DFT results

DFT-PBEsol gives In2CS (P-4m2) an elastic-constant Debye temperature TD of 314.4 K.